According to r²SCAN, an AuCu₃Sn₂Bi₂(112̄0) slab in P3m1 (film thickness 8.6 Å) has an average nearest-neighbor distance of 2.609 Å, a distance between the top and bottom atomic planes of the slab of 6.713 Å and a min. internuclear distance of 2.469 Å.